Computed values

When an Al atom (bonded to 4 O at 1.69 to 1.82 Å; 2.8 Å from the defect's centre; 4.0 Å into the amorphous Al2O3 from the interface) at an O vacancy with added N (charge +4; spin moment 1 μB; 1.5 Å into the amorphous Al2O3 from the interface) in a stack of amorphous Al₂O₃ film on amorphous InGaZnO₄ is calculated with PBEsol ΔSCF on HSE06 geometries (remark: atoms' shifts narrowly missed their lab check; one small model of the interface; the mean of any spin-split line; includes a wider rearrangement of the stack; an unsure alignment; atoms move off their sites; the frozen core made Al's shifts 12% off in test molecules), the core-level Al 2p binding-energy shift (relative to the same atom without the defect) is 0.96 eV. When a pair made of an aluminum dopant on a silicon site and a chlorine dopant on a carbon site in 4H-carborundum (4H polytype, charge -2, on the C site with 4 Si at 1.88 to 1.90 Å and the Si site with 4 C at 1.88 to 1.89 Å, atom: Al with 3 C at 1.92 to 1.93 Å and 1 Cl at 2.23 Å, part of the defect) is calculated with r2SCAN ΔSCF (remark: such values missed their lab check, which had only other elements), the core-level Al 2p binding-energy shift (relative to Al on Si's site at charge -1) is 0.70 eV, the initial-state part of the Al 2p shift (relative to Al on Si's site at charge -1) is 0.69 eV and the final-state (screening) part of the Al 2p shift (relative to Al on Si's site at charge -1) is 0.01 eV. When an Al atom (bonded to 5 O at 1.77 to 1.94 Å; 2.3 Å from the defect's centre; 2.1 Å into the amorphous Al2O3 from the interface) at interstitial H (charge +1; 1.9 Å into the amorphous Al2O3 from the interface) in a stack of amorphous HfO₂ film on amorphous Al₂O₃ is calculated with HSE06 ΔSCF (remark: atoms' shifts narrowly missed their lab check; one small model of the interface; the frozen core made Al's shifts 12% off in test molecules), the core-level Al 2p binding-energy shift (relative to the same atom without the defect) is 0.78 eV. When an Al atom (bonded to 3 O at 1.71 to 1.77 Å and 1 N at 1.91 Å; bonded to the added N; 0.4 Å into the amorphous Al2O3 from the interface) at an O vacancy with added N (charge +3; spin moment 2 μB; 1.1 Å into the amorphous In3GaZn2O8 from the interface) in a stack of amorphous Al₂O₃ film on amorphous In₃GaZn₂O₈ is calculated with HSE06 ΔSCF (remark: atoms' shifts narrowly missed their lab check; one small model of the interface; the mean of any spin-split line; includes a wider rearrangement of the stack; atoms move off their sites; the frozen core made Al's shifts 12% off in test molecules), the core-level Al 2p binding-energy shift (relative to the same atom without the defect) is 1.08 eV. We ran HSE06 ΔSCF on r2SCAN geometries on a tellurium dopant on an arsenic site in zincblende aluminium arsenide (charge +1, atom: Al with 3 As at 2.43 Å and 1 Te at 2.69 Å, 2.7 Å from the defect) (remark: such values missed their lab check, which had only other elements; one k-point can split like atoms by about 0.3 eV) and found that its core-level Al 2p binding-energy shift (relative to the perfect crystal) is 0.58 eV.